Relaxed structures from a DFT study of Ga on As's site next to Te on As's site in GaAs (F-43m)

They can include metastable forms and reference structures, such as a clean host or a free molecule. Learned potentials proposed many of the starting structures, and made any amorphous part.

A periodic cell (As126Ga129Te, net moment 1 μB), relaxed in r2SCAN:
256
Lattice="-11.3357 11.3357 11.3357 11.3357 -11.3357 11.3357 11.3357 11.3357 -11.3357" pbc="T T T"
As 9.888 9.894 -7.098
Ga 8.482 8.483 -5.663
Ga 14.169 8.491 -5.677
Ga 8.46 14.174 -5.656
Ga 11.225 11.23 -5.563
As 12.752 4.25 -4.252
As 4.25 7.083 -4.25
As 9.918 7.082 -4.25
As 7.079 9.917 -4.249
As 12.764 9.896 -4.228
As 9.888 12.766 -4.227
As 7.063 15.59 -4.234
Ga 11.333 2.836 -2.833
Ga 2.851 5.653 -2.825
Ga 8.498 5.667 -2.832
Ga 14.167 5.666 -2.835
Ga 5.665 8.498 -2.83
Ga 11.329 8.485 -2.817
Ga 2.834 11.333 -2.83
Ga 8.482 11.33 -2.815
Ga 5.653 14.17 -2.824
As 12.749 1.424 -1.411
As 4.283 4.229 -1.442
As 9.917 4.251 -1.416
As 15.583 4.252 -1.419
As 1.43 7.072 -1.405
As 7.084 7.083 -1.415
As 12.754 7.077 -1.409
As 4.25 9.918 -1.415
As 9.918 9.918 -1.414
As 1.416 12.75 -1.415
As 7.074 12.756 -1.409
As 4.243 15.588 -1.411
Ga 11.335 0.001 0.001
Ga 8.498 2.835 0.001
Ga 14.167 2.837 0.002
Ga 19.805 2.819 -0.022
Ga 2.786 2.877 -0.031
Ga 5.652 5.67 -0.003
Ga 11.331 5.663 0.005
Ga 17 5.668 0
Ga 2.851 8.492 0.015
Ga 8.498 8.5 0.001
Ga 0.005 11.331 0.005
Ga 5.664 11.333 0.005
Ga 11.333 11.335 0.004
Ga 2.832 14.167 0.003
Ga 0.004 17.004 0.002
Ga 2.841 19.826 -0.022
As 12.751 -1.415 1.419
As 4.283 1.437 1.353
As 9.918 1.418 1.417
As 15.583 1.417 1.416
As 21.189 1.381 1.396
As 12.75 4.248 1.42
Ga 1.498 4.259 1.409
As 7.081 4.254 1.413
As -1.428 7.092 1.434
As 4.283 7.11 1.439
As 9.917 7.084 1.417
As 1.419 9.913 1.419
As 7.102 9.937 1.416
As -1.413 12.75 1.418
As 4.248 12.751 1.419
As 1.418 15.586 1.417
As -1.417 18.423 1.415
As 1.405 21.239 1.384
Ga -0.194 3.065 2.602
Ga 2.961 -0.093 2.696
Ga 11.338 -2.837 2.835
Ga 8.506 -0.003 2.832
Ga 14.168 0.001 2.835
Ga 19.796 -0.012 2.83
Ga 5.663 2.836 2.831
Ga 11.333 2.831 2.836
Ga 16.997 2.838 2.829
Ga 2.786 5.698 2.791
Ga 8.498 5.667 2.833
Ga 14.167 5.666 2.83
Ga 0.007 8.503 2.85
Ga 5.689 8.523 2.829
Ga 11.333 8.501 2.832
Ga -2.834 11.338 2.836
Ga 2.835 11.33 2.836
Ga 8.512 11.346 2.832
Ga 0.005 14.168 2.831
Ga 5.669 14.167 2.831
Ga -2.833 17.004 2.833
Ga 2.839 17 2.828
Ga 0.007 19.83 2.832
As 7.091 1.423 4.245
Te 1.384 1.462 4.206
As 4.283 4.315 4.231
As 12.749 7.079 4.243
As 9.923 9.923 4.248
As -4.25 12.754 4.249
As 1.417 12.751 4.248
As 7.086 12.755 4.249
As -1.41 15.587 4.242
As 4.25 15.584 4.248
As 1.418 18.414 4.248
As 12.752 -4.253 4.253
As 4.275 -1.434 4.255
As 9.921 -1.419 4.253
As 15.581 -1.42 4.251
As 12.752 1.415 4.253
As 18.402 1.414 4.253
As -1.482 4.272 4.287
As 9.918 4.251 4.25
As 15.583 4.252 4.25
As 1.439 7.121 4.275
As 7.099 7.099 4.25
As -1.42 9.923 4.252
As 4.256 9.921 4.254
Ga -0.001 5.694 5.643
Ga 11.341 -5.673 5.673
Ga 8.508 -2.837 5.671
Ga 14.17 -2.838 5.67
Ga 5.687 0.008 5.66
Ga 11.337 -0.003 5.671
Ga 16.992 -0.004 5.672
Ga 8.506 2.836 5.671
Ga 14.168 2.833 5.667
Ga 5.696 5.685 5.676
Ga 11.335 5.667 5.667
Ga 16.994 5.67 5.67
Ga -2.836 8.507 5.668
Ga 2.832 8.527 5.689
Ga 8.51 8.508 5.668
Ga 14.166 8.492 5.656
Ga 0.001 11.338 5.668
Ga 5.667 11.338 5.666
Ga -2.824 14.171 5.657
Ga 2.829 14.168 5.663
Ga 8.501 14.168 5.665
Ga -5.671 16.999 5.67
Ga -0.002 17 5.668
Ga 5.666 17.001 5.663
Ga 2.961 2.972 5.761
As 12.755 -7.087 7.09
As 4.252 -4.251 7.084
As 9.923 -4.256 7.091
As 7.088 -1.418 7.086
As 12.755 -1.42 7.088
As 4.275 1.413 7.102
As 9.921 1.415 7.087
As 15.581 1.417 7.088
As 12.751 4.248 7.083
As 1.405 4.284 7.1
As 7.099 4.255 7.094
As -1.419 7.088 7.085
As 4.258 7.093 7.086
As 9.921 7.085 7.085
As 15.581 7.085 7.085
As -4.251 9.921 7.084
As 1.416 9.937 7.101
As 7.085 9.919 7.082
As 12.751 9.903 7.066
As -7.079 12.75 7.082
As -1.413 12.756 7.08
As 4.243 12.753 7.079
As 9.916 12.751 7.08
As -4.233 15.587 7.066
As 7.079 15.583 7.079
Ga 8.495 -5.673 8.496
Ga 5.67 -2.834 8.502
Ga 11.343 -2.841 8.509
Ga 2.833 0.009 8.513
Ga 8.508 -0.003 8.504
Ga 0.007 2.835 8.509
Ga 5.69 2.841 8.517
Ga 11.338 2.833 8.504
Ga -2.835 5.67 8.499
Ga 2.841 5.69 8.513
Ga 8.511 5.671 8.509
Ga 14.167 5.664 8.498
Ga -5.666 8.499 8.498
Ga -0.001 8.506 8.5
Ga 5.67 8.505 8.504
Ga 11.335 8.503 8.497
Ga -2.826 11.336 8.496
Ga 2.83 11.347 8.511
Ga 8.499 11.335 8.496
Ga -5.646 14.175 8.48
Ga 5.654 14.17 8.491
As 9.907 -7.102 9.911
As 7.086 -4.253 9.92
As 4.252 -1.416 9.919
As 9.923 -1.423 9.924
As 1.418 1.42 9.925
As 7.095 1.414 9.927
As -1.417 4.253 9.916
As 4.254 4.254 9.919
As 9.924 4.25 9.924
As -4.249 7.084 9.918
As 1.414 7.093 9.924
As 7.087 7.086 9.92
As 12.75 7.079 9.91
As -7.078 9.917 9.91
As -1.415 9.919 9.918
As 4.246 9.919 9.918
As 9.917 9.919 9.916
As 7.06 12.745 9.9
As -4.236 12.753 9.904
Ga 11.335 -11.311 11.309
Ga 11.294 -5.66 11.327
Ga 2.831 -2.833 11.337
Ga 8.495 -2.829 11.34
Ga 5.666 0.004 11.338
Ga -2.833 2.835 11.335
Ga 2.839 2.839 11.339
Ga 8.509 2.835 11.342
Ga -5.665 5.666 11.333
Ga 0.004 5.666 11.335
Ga 5.67 5.67 11.337
Ga -2.824 8.494 11.333
Ga 2.832 8.506 11.339
Ga 8.501 8.504 11.333
Ga -5.64 11.328 11.318
Ga 5.658 11.333 11.333
As -7.082 7.085 12.75
As -4.237 9.91 12.749
As 7.063 9.901 12.749
As 7.08 -7.083 12.75
As 4.248 -4.249 12.751
As 1.416 -1.416 12.753
As 7.079 -1.412 12.756
As -1.41 1.426 12.752
As 4.25 1.419 12.755
As -4.25 4.251 12.752
As 1.418 4.251 12.753
As 7.086 4.251 12.753
As -1.411 7.08 12.753
As 4.243 7.079 12.751
Ga 8.469 -5.646 14.185
Ga 5.654 -2.824 14.169
Ga 2.829 0.005 14.171
Ga 0.005 2.837 14.171
Ga 5.669 2.836 14.172
Ga -2.827 5.661 14.169
Ga 2.832 5.665 14.172
Ga -5.646 8.486 14.162
Ga 5.653 8.492 14.169
As 7.06 -4.232 15.594
As 4.243 -1.411 15.586
As 1.417 1.42 15.588
As -1.413 4.25 15.589
As 4.248 4.249 15.588
As -4.24 7.076 15.589
As 7.074 7.076 15.583
Ga 0.001 0 17.001
Ga 5.667 0.002 17.001
Ga 2.835 2.832 17.009
Ga 2.832 -0.021 19.812
Ga 0.007 2.818 19.836
As 1.439 1.393 21.218

A periodic cell (As126Ga129Te, charge -1), relaxed in r2SCAN:
256
Lattice="-11.3357 11.3357 11.3357 11.3357 -11.3357 11.3357 11.3357 11.3357 -11.3357" pbc="T T T"
Ga 11.34 8.503 -8.503
Ga 8.502 11.341 -8.503
As 7.125 7.126 -7.097
As 12.754 7.085 -7.084
As 9.934 9.934 -7.088
As 7.084 12.755 -7.084
Ga 11.339 5.67 -5.665
Ga 8.53 8.53 -5.662
Ga 5.669 11.34 -5.665
Ga 5.793 5.793 -5.563
As 15.584 7.08 -4.253
As 7.08 15.584 -4.253
As 7.107 4.24 -4.221
As 4.239 7.108 -4.221
As 9.923 7.088 -4.248
As 7.087 9.923 -4.248
Ga 5.669 2.819 -2.805
Ga 17.004 2.838 -2.832
Ga 2.819 5.67 -2.805
Ga 8.519 5.671 -2.815
Ga 14.166 5.661 -2.84
Ga 5.671 8.519 -2.815
Ga 11.336 8.505 -2.826
Ga 8.504 11.336 -2.826
Ga 5.66 14.167 -2.84
Ga 2.837 17.004 -2.832
As 7.1 1.414 -1.399
As 12.752 1.418 -1.418
As 18.406 1.418 -1.404
As 9.927 4.247 -1.406
As 4.251 4.251 -1.406
As 15.584 4.251 -1.417
As 1.413 7.1 -1.399
As 7.086 7.086 -1.412
As 12.752 7.07 -1.429
As 4.246 9.927 -1.406
As 9.922 9.922 -1.411
As 1.418 12.752 -1.418
As 7.07 12.752 -1.429
As 4.251 15.585 -1.417
As 1.417 18.406 -1.404
Ga 11.333 0.002 -0.002
Ga 16.994 0.008 0.006
Ga 2.824 2.825 -0.005
Ga 8.508 2.831 0.012
Ga 14.165 2.84 0.001
Ga 19.827 2.836 0.006
Ga 5.667 5.667 0.005
Ga 11.336 5.672 0.006
Ga 16.998 5.67 0.004
Ga 2.831 8.509 0.012
Ga 8.504 8.505 0.006
Ga 14.152 8.492 -0.006
Ga 0.001 11.333 -0.002
Ga 5.672 11.337 0.006
Ga 11.333 11.334 0.031
Ga 2.839 14.166 0.001
Ga 8.492 14.153 -0.006
Ga 0.007 16.994 0.006
Ga 5.67 16.998 0.004
Ga 2.835 19.827 0.006
As 7.082 -1.417 1.419
As 12.748 -1.417 1.415
As 18.421 -1.413 1.415
As 4.248 1.415 1.415
As 9.924 1.416 1.425
As 15.579 1.421 1.423
As 1.415 4.248 1.415
As 7.085 4.249 1.42
As 12.754 4.256 1.422
As 18.416 4.252 1.422
As -1.418 7.083 1.419
As 4.249 7.086 1.42
As 9.921 7.087 1.421
As 1.416 9.924 1.425
As 7.087 9.921 1.421
As -1.417 12.749 1.415
As 4.255 12.755 1.422
As 1.42 15.579 1.423
As -1.414 18.421 1.415
As 4.251 18.416 1.422
Ga 5.658 -2.827 2.838
Ga 11.314 -2.826 2.828
Ga 16.999 -2.817 2.833
Ga 2.83 0.001 2.833
Ga 8.496 0.002 2.835
Ga 14.162 0.004 2.831
Ga 0 2.83 2.833
Ga 5.663 2.832 2.832
Ga 11.337 2.839 2.837
Ga 16.998 2.839 2.839
Ga -2.827 5.658 2.838
Ga 2.831 5.664 2.832
Ga 8.501 5.671 2.832
Ga 14.166 5.681 2.839
Ga 0.002 8.496 2.835
Ga 5.67 8.502 2.832
Ga 11.331 8.527 2.833
Ga -2.826 11.314 2.828
Ga 2.839 11.337 2.837
Ga 8.527 11.332 2.833
Ga 0.004 14.162 2.831
Ga 5.681 14.167 2.839
Ga -2.818 17 2.833
Ga 2.838 16.999 2.839
As 4.242 4.243 4.249
As 7.067 7.067 4.249
As 7.068 -4.237 4.252
As 12.721 -4.238 4.262
As 4.243 -1.411 4.253
As 9.909 -1.412 4.253
As 15.584 -1.41 4.251
As 1.418 1.418 4.251
As 7.081 1.419 4.252
As 12.751 1.419 4.251
As -1.411 4.243 4.253
As 9.92 4.256 4.251
As 15.583 4.256 4.251
As -4.238 7.068 4.252
As 1.419 7.082 4.252
As 12.751 7.098 4.251
As -1.413 9.909 4.253
As 4.255 9.92 4.251
As 9.899 9.899 4.273
As -4.239 12.721 4.262
As 1.418 12.752 4.251
As 7.098 12.751 4.251
As -1.41 15.584 4.251
As 4.255 15.583 4.251
Ga 5.669 -5.67 5.671
Ga 2.832 -2.832 5.672
Ga 8.497 -2.838 5.671
Ga 14.169 -2.83 5.66
Ga 0.007 0.008 5.674
Ga 5.665 0.001 5.67
Ga 11.338 -0.001 5.663
Ga -2.833 2.833 5.672
Ga 2.831 2.832 5.67
Ga 8.504 2.837 5.663
Ga 14.167 2.838 5.664
Ga -5.67 5.669 5.671
Ga 0 5.666 5.67
Ga 5.658 5.658 5.662
Ga 11.337 5.681 5.665
Ga -2.838 8.497 5.671
Ga 2.837 8.504 5.663
Ga 8.487 8.488 5.651
Ga -0.002 11.338 5.663
Ga 5.68 11.338 5.665
Ga -2.83 14.169 5.66
Ga 2.838 14.168 5.664
As 12.744 -7.065 7.131
As 9.917 -4.253 7.085
As 1.417 -1.415 7.09
As 7.084 -1.418 7.084
As 12.75 -1.42 7.084
As -1.416 1.417 7.09
As 4.248 1.415 7.087
As 9.926 1.419 7.076
As 15.579 1.417 7.079
As 1.415 4.249 7.087
As 7.085 4.251 7.08
As 12.755 4.256 7.08
As -1.418 7.084 7.084
As 4.251 7.085 7.08
As 9.916 7.089 7.085
As 15.583 7.085 7.084
As -4.254 9.917 7.085
As 1.418 9.927 7.076
As 7.088 9.917 7.085
As 12.726 9.908 7.095
As -7.066 12.745 7.131
As 9.907 12.727 7.095
As -1.421 12.751 7.084
As 4.256 12.755 7.08
As 1.417 15.579 7.079
As 7.085 15.584 7.084
Ga 8.496 -5.67 8.503
Ga 5.664 -2.838 8.499
Ga 11.331 -2.839 8.502
Ga 2.832 0.002 8.513
Ga 8.513 -0.001 8.488
Ga 14.168 -0.001 8.5
Ga 0.002 2.832 8.513
Ga 5.673 2.833 8.495
Ga 11.345 2.835 8.493
Ga -2.838 5.665 8.499
Ga 2.833 5.673 8.495
Ga 8.506 5.67 8.493
Ga -5.67 8.497 8.503
Ga -0.002 8.513 8.488
Ga 5.67 8.507 8.493
Ga 11.349 8.492 8.509
Ga -2.839 11.332 8.502
Ga 2.835 11.345 8.493
Ga 8.492 11.35 8.509
Ga -0.002 14.169 8.5
As 9.906 -7.085 9.93
As 7.082 -4.252 9.919
As 4.248 -1.43 9.912
As 9.919 -1.418 9.917
As 1.414 1.414 9.931
As 7.102 1.414 9.897
As -1.431 4.249 9.912
As 4.248 4.249 9.907
As 9.93 4.253 9.908
As -4.252 7.082 9.919
As 1.414 7.102 9.897
As 7.087 7.087 9.914
As -7.085 9.907 9.93
As -1.418 9.919 9.917
As 4.253 9.931 9.908
As 9.916 9.916 9.915
Ga 11.33 -5.67 11.337
Ga 8.5 -2.836 11.336
Ga 5.683 -0.008 11.303
Ga 2.839 2.84 11.341
Ga 8.522 2.828 11.31
Ga -0.008 5.683 11.303
Ga 5.664 5.664 11.314
Ga -2.836 8.501 11.336
Ga 2.828 8.523 11.31
Ga 8.505 8.505 11.331
Ga -5.67 11.33 11.337
Ga 11.334 11.334 11.327
As 9.918 -9.919 12.75
As 1.439 -1.428 12.744
As 7.082 -1.425 12.748
As -1.429 1.44 12.744
As 4.247 1.36 12.709
As 1.36 4.248 12.709
As 7.112 4.26 12.723
As -1.425 7.082 12.748
As 4.259 7.112 12.723
As -9.919 9.918 12.75
As 4.25 -4.248 12.751
As -4.249 4.251 12.751
Ga 5.769 2.705 14.034
Ga 2.705 5.77 14.034
Ga 5.677 -2.848 14.183
Ga 2.792 0.029 14.224
Ga 0.028 2.793 14.224
Ga -2.849 5.678 14.183
Ga 1.378 1.378 15.545
As 4.26 -1.439 15.565
As -1.44 4.26 15.565
Te 4.252 4.253 15.606
Ga 2.831 -2.814 17.012
Ga 0.032 0.032 16.954
Ga 5.632 -0.022 17.007
Ga -2.815 2.831 17.012
Ga -0.022 5.633 17.007
Ga 2.627 2.628 17.102
Ga 2.829 -0.03 19.837
Ga -0.03 2.83 19.837
As 1.412 1.412 21.246
